DFT results

vanadium iron aluminum silicide (VFe4AlSi2) (R-3m, #166), (11-20) slab, terminated by VFe4AlSi2 over VFe4AlSi2, from the bulk band edges by HSE06 hybrid DFT → electron affinity 3.38 eV
B2F10HPr (100) (P2_1/m, #11), terminated by F (out of F3B) over F, B (out of FB), 2 F, F (out of FB), F2B (out of F3B) and Pr, from the bulk band edges by r2SCAN meta-GGA (remark: 4f levels left out) → electron affinity 2.86 eV
O8Se2VY (110) (Aem2, #39), terminated by O over O and O, from the bulk band edges by r2SCAN meta-GGA → electron affinity 6.01 eV
VO(PO4) (P4/n), (001) surface, ending in O over V, from the bulk band edges by HSE06 hybrid DFT → electron affinity 6.01 eV
Zr3SnO8 (I-42m), (001) surface, ending in 2 O over ZrSn, from the bulk band edges by r2SCAN meta-GGA → electron affinity 3.37 eV
ordered CuGaSe1.5S0.5 (11-1) (C2, #5), terminated by Cu over GaSe2, from the bulk band edges by HSE06 hybrid DFT → electron affinity 4.13 eV
alpha-LaS2 (10-1) (P2_1/c, #14), terminated by La over S, from the bulk band edges by r2SCAN meta-GGA → electron affinity 3.71 eV
manganese aluminum silicide (MnAlSi) (I4mm, #107), (001) slab, terminated by Si over Mn, from the bulk band edges by r2SCAN meta-GGA → electron affinity 4.05 eV